{"compound": "otherwise H-terminated Si(110)", "system": "band of the wag of AsH2 bonded to Ge (mixed with the bend of GeH bonded to Ge and two Si; rock of AsH2 bonded to Ge; one mode per cell) at the reacting site after the step AsH3(g) → AsH2* + H* (at two bonded surface atoms (bare Ge and bare Ge)), cell area 1.3 nm²", "method": "PBEsol", "remark": "the product may have lower forms", "ω_harm [1/cm]": 541}
{"compound": "amorphous InGaZnO4 surface carrying 6.9 × 10¹⁴ OH/cm²", "system": "band of the bend of OH bonded to Ga (one mode per cell) at the reacting site after the step O-SnMe3* + H2O → O-SnMe2(OH)* + CH4 (earlier: SnMe4 binds at O-H and loses Me as CH4), cell area 1.2 nm²", "method": "rev-vdW-DF2", "remark": "such values missed their lab check in r2SCAN+rVV10; one small patch, and a learned potential made the glass; the product may have lower forms", "ω_harm [1/cm]": 1018}
{"compound": "α-cristobalite SiO2(101) slab bearing 4.9 single silanols (≡Si-OH) per square nanometer of surface", "system": "band of the torsion of OH bonded to Si (one mode per cell) at the reacting site after the step B-O-H* + HfCl4 → B-O-HfCl3* + HCl (earlier: BCl3 binds at O-H and loses Cl as HCl, then H2O replaces the grafted group's Cl with OH, releasing HCl (twice)), cell area 1.6 nm²", "method": "rev-vdW-DF2", "remark": "such values missed their lab check in r2SCAN+rVV10; the product may have lower forms", "ω_harm [1/cm]": 756}
{"compound": "zincblende GaAs", "space_group": "F-43m, cubic", "system": "complex of Be on the Ga site and S on the As site, charge 0, C3v symmetry, local vibrational mode: the highest of 2, 2-fold degenerate", "method": "PBEsol at r2SCAN's lattice", "harmonic vibrational frequency (64-site supercell, single k-point) [1/cm]": 476}